First-principles data

gaseous Pd(OH)(hfac)⁺, doublet, cation of: (hexafluoroacetylacetonato)(hydroxo)palladium by ωB97X-D3(BJ) => shortest central atom–ligand distance d(Pd–O) 1.847 Å, longest center-to-ligand Pd–O distance 1.944 Å, minimum O-Pd-O angle 93 degrees, maximum bond angle θ(O-Pd-O) 173 degrees